First-principles data

DFT (PBE) run on La2O3 (R-3c) finished: structural energy difference relative to the Ia-3 form = 55.63 meV atom⁻¹